First-principles data

The (101) surface of RhPdBi4 (space group P4/mmm, no. 123) (7.7 Å thick layer) was studied in r²SCAN+SOC (remark: doubtful: it includes the strain energy of another functional's geometry), where its surface energy equals 0.43 J m-2.
The (100) surface of Ta3W2Mo (space group P2/m, no. 10) (5.6 Å thick layer) was studied in GGA-PBEsol, where its surface energy equals 3.47 J m-2.
Within rev-vdW-DF2, the (101) surface of SrGaAlS4 (space group P4/nbm, no. 125) (9.2 Å thick layer) (remark: doubtful: the cell isn't fully relaxed) is found to have a surface energy of 0.81 J m-2.
Within AM05, the (111) surface of Cu3Zn (space group Pm-3m, no. 221) (4.2 Å thick layer) (remark: doubtful: it includes the strain energy of another functional's geometry) is found to have a surface energy of 1.81 J m-2.
Within HSE, the (110) surface of Zr2TiNb2N5 (space group I4mm) (6.6 Å film) (remark: doubtful: it includes the strain energy of another functional's geometry) is found to have a surface energy of 1.36 J m-2.
Within optPBE-vdW, the (11-20) surface of Ti2SnO6 (space group P-31m) (10.0 Å film) (remark: doubtful: it includes the strain energy of another functional's geometry) is found to have a surface energy of 1.21 J m-2.
The (11-20) surface of Co2BiO6 (space group P-31m) (4.9 Å film) was studied in r²SCAN, where its surface energy equals 1.21 J m-2.
Within r²SCAN, the (100) surface of NiCu2Al (space group I-4m2, no. 119) (7.2 Å thick layer) is found to have a surface energy of 1.92 J m-2.
Within MACE-MPA-0 (machine-learned potential), the (010) surface of Pb2SnS3 (space group Pmmn, no. 59) (12.4 Å thick layer) is found to have a surface energy of 0.15 J m-2.
Within BLYP, the (010) surface of Mg3SeTe2 (space group Cc, no. 9) (20.0 Å thick layer) (remark: doubtful: it includes the strain energy of another functional's geometry) is found to have a surface energy of 0.30 J m-2.
Within GGA-PBEsol, the (010) surface of Sr2Cu2HfSe5 (space group C2/m, no. 12) (4.0 Å thick layer) is found to have a surface energy of 0.46 J m-2.
Within GGA-PBEsol, the (11-20) surface of SrSn2Te3 (space group P-3m1, no. 164) (11.3 Å thick layer) is found to have a surface energy of 0.47 J m-2.
Within GAM, the (010) surface of ordered K0.6Na0.4I (space group Immm, no. 71) (6.8 Å thick layer) (remark: doubtful: it includes the strain energy of another functional's geometry) is found to have a surface energy of 0.09 J m-2.
The (110) surface of MnRuCoGa (space group F-43m) (6.1 Å film) was studied in r²SCAN, where its surface energy equals 2.00 J m-2.
The (0001) surface of MnPt3 (space group P63/mmc) (6.7 Å film) was studied in GAM (remark: doubtful: it includes the strain energy of another functional's geometry), where its surface energy equals 1.28 J m-2.
The (110) surface of Mg3HfNi4 (space group P4/mmm, no. 123) (4.3 Å thick layer) was studied in HSE (remark: doubtful: it includes the strain energy of another functional's geometry), where its surface energy equals 1.28 J m-2.